wurtzite ZnO (space group P63mc), Ag on Zn's site next to Sn on Zn's site, charge +2, spin 1/2, about C1 symmetry, nucleus: Ag with 4 O at 2.03 to 2.51 Å, part of the defect and with the most spin
functional: HSE06 hybrid DFT
remark: transition-metal guests' couplings missed their lab check; the orbital term is left out, and may be large
principal ¹⁰⁷Ag hyperfine value (smallest in size): 40.8 MHz
principal ¹⁰⁷Ag hyperfine value (middle in size): 65.7 MHz
principal ¹⁰⁷Ag hyperfine value (largest in size): 136 MHz
core-polarization part of the isotropic ¹⁰⁷Ag hyperfine coupling: 15.8 MHz